Simulation summary

Compound & Symmetry & expt. & Functional & ΔEf [eV per atom] \\
\hline
Co3MnO4 & Pmn21 & - & r²SCAN+U & -1.42 \\
HfV2S4 & P21212 & - & r2SCAN & -1.51 \\
LuOs2Si2 & I4/mmm & - & r2SCAN & -0.74 \\
Li2CoF4 & Cmmm & - & r²SCAN+rVV10 & -2.71 \\
Cr4PtCuAu2 & P4/mmm & - & PBE & 0.00 \\
MnCoZn2 & I4/mmm & - & r2SCAN & -0.14 \\
CsCaSbSe4 & P21 & - & r2SCAN & -1.12 \\
Zr3FeSb5 & P63/mcm & - & r2SCAN & -0.31 \\
Ca5Mn2O7 & Immm & - & r²SCAN+U & -2.90 \\
Fe5Se6 & Pmm2 & - & r2SCAN & -0.36 \\
YIn3Cl6 & R-3 & - & r²SCAN+rVV10 & -1.64 \\
Fe4CoNi3 & P4/mmm & - & r2SCAN & -0.07 \\
Ce2SbAs & R-3m & - & r²SCAN+rVV10 & -1.52 \\
La2AgInSe3S2 & Cmc21 & - & r²SCAN+rVV10 & -1.55 \\
tetragonal chromium monoboride & - & CrB (Cmcm): formation enthalpy = -75.3 kJ/mol, or -0.39 eV/atom (298.15 K) & r2SCAN & -0.42 \\
RhV2O5F & Pmn21 & - & r2SCAN & -2.23 \\